{"compound": "Ca2CuGe", "space_group": "P21/m", "method": "r2SCAN", "absolute value of eQV_zz/h at the germanium nucleus [MHz]": 20.6, "highest Ge NQR frequency [MHz]": 3.36}
{"compound": "Ba3MnSb2O9", "space_group": "P-3m1", "method": "r²SCAN+U", "absolute value of eQV_zz/h at the antimony nucleus [MHz]": 74.2, "highest Sb NQR frequency [MHz]": 22.3}